Calculated properties

* Ba2SrGa intermetallic in P4/mmm, (110) slab, d_slab = 8.7 Å: PBEsol E_vac − EF 2.6 eV
* NbSn2Se5S in Cm: r2SCAN+D3(BJ)-ATM average volume per atom 26 A^3/atom
* SrZn5 in P6/mmm: PBEsol density of electronic states g(E) within roughly 0.4 eV on either side of the Fermi level 0.376 states/eV per atom
* Nb8CN3 in P-3m1, neutral N vacancy (site 1 of 2), pure-element reservoirs, 48-atom supercell: HSE06 (remark: doubtful: it includes the strain energy of another functional's geometry) formation enthalpy 3.5 eV
* Cd3Hg2Te5 in Imm2: PBEsol lowest zone-center optical phonon frequency (negative if imaginary) 21.02 1/cm
* BaPdNiZn intermetallic in R3m, La-on-Ba substitution, 1-in-8 replacement: r2SCAN cell parameter a 4.341 Å, c-axis lattice parameter 16.09 Å, average bond length at the dopant site (14 nearest neighbors) 3.396 Å, relative change in mean atomic volume -1.868 %
* Cs4RhO4 in I4/m, (100) surface, 8.6 Å film: PBEsol (remark: not the ground state) magnetization M 0.3 Bohr magnetons per atom
* Sn2GeTe4 in C2/m: PET-OMAD-S (machine-learned potential) formation enthalpy -0.2 eV per atom
* Ga4Al4TeSe7 in P3m1, neutral Ga vacancy (site 4 of 4), 48-atom cell: HSE06+D3(BJ) computed widest DOS gap near the Fermi level EF 0.878 eV, computed E_LUMO − E_HOMO 0.000 eV
* TaTi4C5 in I4/m: PET-OMat-S (machine-learned potential) bulk modulus B0 263 GPa
* Au6AgIn3 intermetallic in P21/m: optB86b-vdW density of electronic states g(E) within roughly 0.4 eV on either side of the Fermi level 0.299 states/eV per atom
* Hf2Ni4ZnGa, (10-10) film, about 10 Å thick: r2SCAN density of electronic states g(E) within roughly 0.2 eV on either side of the Fermi level 0.545 states/eV per atom
* CsAg3Se2 in C2/m: GW (G0W0@r2SCAN) computed E_gap 0.9 eV
* cubic potassium tantalate, Se-on-O substitution, 1-in-24 replacement: r2SCAN energy of substitution 5.9 eV
* CaPdSeO6(11-20) in P312, d_slab = 7.5 Å: HISS ionization energy 8.2 eV
* TiMo2S6 (titanium molybdenum sulfide) in Cm: HISS (remark: doubtful) computed smallest valence-to-conduction band gap at the same k-point 0.664 eV
* Cs5F4Cl in C2/m: HISS computed E_gap 7.1 eV
* B2 TiCo, Sb-on-Ti substitution, 1-in-16 replacement: PBEsol+DMFT maximum dynamically screened moment of a d shell in the paramagnetic state 0.603 μ_B, maximum short-time (τ = 0) d-shell moment 1.625 μ_B
* Hf2TiN2 (hafnium titanium nitride) in C2/m, S-on-N substitution (next to 5 Hf and 1 Ti), 1-in-12 replacement: r2SCAN cell parameter a 10.20 Å, unit cell dimension b 4.665 Å, c-axis lattice parameter 6.189 Å, average bond length at the dopant site (6 nearest neighbors) 2.413 Å, relative change in mean atomic volume 3.099 %
* TiMo3 intermetallic in Fm-3m, (110) slab, d_slab = 6.6 Å: PET-OMAD-S (machine-learned potential) surface energy γ 2.8 J/m2
* Hf7ZrSi8 (hafnium zirconium silicide) in Cm: r2SCAN density ρ 9.569 g cm⁻³, ⟨dNN⟩ 2.577 Å, cell parameter a 10.46 Å, unit cell dimension b 7.549 Å, c-axis lattice parameter 6.877 Å, angle β between the conventional lattice vectors a and c 90.06 deg
* In6P5As in C2: SevenNet-l3i5 (machine-learned potential) Debye temperature from elastic constants 292.6 K
* Zr5N2 (zirconium nitride) in P-1, Ti-on-Zr substitution (site 2 of 3), 1-in-20 replacement: r2SCAN+SOC density of electronic states g(E) within roughly 0.4 eV on either side of the Fermi level 0.633 states/eV per atom
* InSe, (001) film, about 9 Å thick: HSE06 density of electronic states g(E) within roughly 0.2 eV on either side of the Fermi level 0.327 states/eV per atom
* KCN6O2 in P-1: HSE06 cell parameter a 5.138 Å, unit cell dimension b 7.002 Å, c-axis lattice parameter 8.626 Å
* Mg2La3Au3Sn intermetallic in Amm2, Ga-on-Mg substitution, 1-in-8 replacement: HSE06 density of electronic states g(E) within roughly 0.4 eV on either side of the Fermi level 0.497 states/eV per atom
* Ru6Al4SiGe in C2/m: TM (remark: doubtful: it includes the strain energy of another functional's geometry) formation enthalpy -0.7 eV per atom
* Hf5NbN6 in R32: r2SCAN+SOC density of electronic states g(E) within roughly 0.4 eV on either side of the Fermi level 0.276 states/eV per atom
* PdPtNiTe6 in P312: r2SCAN average volume per atom 25 A^3/atom
* Zn8SeTe7 in Cm, neutral Zn self-interstitial, pure-element reservoirs, 32-atom supercell: PBEsol formation enthalpy 1.8 eV
* CaSc4NiO8 (calcium scandium nickel oxide) in R3m, neutral Ca vacancy, 56 atoms per supercell: r2SCAN cell spin magnetic moment 6 μ_B, largest on-site spin moment 1.651 μ_B
* CaCu4Si3 (calcium copper silicide) in P4/mmm, neutral Cu vacancy, pure-element reservoirs, 32-atom supercell: r2SCAN+D3(BJ) formation enthalpy 1.4 eV